{"formula": "homogeneous gas-phase protolytic reaction between RuClF(CO)3 and HF producing RuF2(CO)3 and HCl", "xc": "ωB97M-V//ωB97X-D3(BJ)", "remark": "this method missed its lab check on transition metals' reaction enthalpies", "heat of reaction ΔH at 298 K [kJ/mol]": 52.5, "Δ_rG(100 °C, 1 bar) [kJ/mol]": 53.3, "Δ_rG(200 °C, 1 bar) [kJ/mol]": 53.4, "Δ_rG(300 °C, 1 bar) [kJ/mol]": 53.4, "Δ_rG(400 °C, 1 bar) [kJ/mol]": 53.5}
{"formula": "W", "sg": "Pm-3n", "case": "interstitial I, under 1 bar each of HI and H2, if no compound forms", "xc": "r2SCAN+rVV10 on rescaled r2SCAN geometries", "remark": "not checked against measurements; the small cell strains the interstitial, raising its energy", "log10 of the iodine solubility (atoms per host atom) at 100 °C": -168.2, "log10 of the iodine solubility (atoms per host atom) at 400 °C": -95.6, "log10 of the iodine solubility (atoms per host atom) at 800 °C": -61.9}
{"formula": "interstitial Y in amorphous Ti47N33O20", "case": "relaxed from the largest voids, mean over sites", "xc": "r2SCAN", "remark": "this method missed its lab check; a learned potential made the glass; other atoms move most in some hops; single hops understate the barrier to diffusion", "lowest barrier for a single hop [eV]": 1.93, "transition-state solution energy for the easiest hop, relative to bulk yttrium [eV]": 0.63}
{"formula": "non-crystalline In-Zn oxide of metal composition In:Zn = 5:1", "case": "O atom (bonded to 4 In at 2.10 to 2.29 Å), defect-free, quenched sample 4", "xc": "r2SCAN with semicore states", "remark": "such values missed their lab check; a learned potential made the glass", "¹⁷O quadrupolar coupling constant C_Q [MHz]": 3.33}
{"formula": "gaseous MgCp(OtBu)⁺", "case": "doublet, cation of: (tert-butoxo)(cyclopentadienyl)magnesium", "xc": "ωB97X-D3(BJ)", "Hirshfeld charge on Mg [e]": 0.67, "Hirshfeld charge on the Cp ligand [e]": -0.06, "net Hirshfeld charge on the OtBu ligand [e]": 0.39, "Hirshfeld atomic spin population of magnesium": 0.02, "Hirshfeld spin density on the cyclopentadienyl ligand": 0.01, "net spin population on the t-butoxy moiety from Hirshfeld partitioning": 0.97}
{"formula": "β-Si3N4(0001) with 6.0 NH2 and 6.0 NH per nm²", "case": "band of the symmetric N-H stretch of NH2 bonded to Hf (2 modes per cell) at the reacting site after the step N-Hf(NH2)(NMe2)2* + NH3 → N-Hf(NH2)2(NMe2)* + HNMe2 (earlier: Hf(NMe2)4 binds at N-H and loses NMe2 as HNMe2, then NH3 replaces the grafted group's NMe2 with NH2, releasing HNMe2), 1.5 nm² cell", "xc": "r2SCAN+rVV10", "remark": "not checked against measurements; the product may have lower forms", "integrated IR absorption intensity per cell, polarised along the surface normal [km/mol]": 1.0}
{"formula": "Gd-doped antipolar orthorhombic Pbca ZrO2 with 12.5% Gd on the cation sites and 3.12% charge-compensating O vacancies on the O sites", "case": "clamped to the polar phase's (001) plane at 0% biaxial strain, in its own lowest orientation, one quasi-random Zr28Gd4O62 cell", "xc": "HSE06 on r2SCAN+rVV10 geometries", "remark": "not checked against measurements; 4f levels left out", "calculated band gap (counting any defect levels) [eV]": 5.2}
{"formula": "Os2Al3", "sg": "I4/mmm", "case": "isolated [110] wire in vacuum, 0.77 nm in diameter,, 15 atoms per repeat, as Al9Os6", "xc": "r2SCAN", "remark": "magnetic here, unlike the bulk, perhaps spuriously; another spin state competes", "g(E_F), electronic density of states per atom at the Fermi level [states/(eV atom)]": 0.547}
{"formula": "tetragonal SrTiO3", "case": "osmium substituting for titanium, charge +2, spin 1, about C1 symmetry, nucleus: Ti with 6 O at 1.88 to 2.01 Å, 3.94 Å from the atom with the most spin", "xc": "HSE06", "remark": "hardly checked against measurements for such a metal; some of the distortion may be the host's own", "smallest-magnitude principal value of the ⁴⁷Ti hyperfine tensor [MHz]": 0.75, "intermediate-magnitude principal value of the ⁴⁷Ti hyperfine tensor [MHz]": 0.83, "principal titanium-47 hyperfine parameter of greatest magnitude [MHz]": 0.84, "core-polarization (CP) term of the ⁴⁷Ti contact hyperfine interaction [MHz]": 0.16}
{"formula": "Ru2Al3", "sg": "I4/mmm", "case": "vacancy-mediated titanium diffusion, on Al's site, paired with a vacancy of Al, rich limits set by the pure elements or spontaneous vacancies, ignoring other compounds", "xc": "PBEsol on r2SCAN geometries", "remark": "the same calculation in r2SCAN missed its lab check; a lower, disordered structure isn't counted; an upper bound; diffusion in real samples may be far faster", "E_a for diffusion, equilibrium c_v, Ru-rich [eV]": 2.94, "E_a for diffusion, equilibrium c_v, Al-rich [eV]": 4.05}
{"formula": "[Co(H2O)6]²⁺ + C4H5NO4²⁻ = [Co(C4H5NO4)(H2O)3] + 3 H2O (aqueous)", "case": "ligand, in any protonation state: L-aspartate", "xc": "ωB97M-V/SMD//B3LYP-D4 with 12 explicit outer waters", "remark": "this method missed its lab check; the method's mean absolute error on like measurements is 2.5 log units", "log₁₀ K_bind (25 °C)": 13.4, "standard Gibbs free energy of reaction at 25 °C [kJ/mol]": -76.7}
{"formula": "amorphous In-Zn oxide (In:Zn = 1:3)", "case": "O atom (bonded to 2 In and 2 Zn at 1.95 to 2.12 Å), defect-free, quenched sample 5", "xc": "LAK on r2SCAN geometries", "remark": "such values missed their lab check; a learned potential made the glass", "¹⁷O quadrupolar coupling constant C_Q [MHz]": -2.35}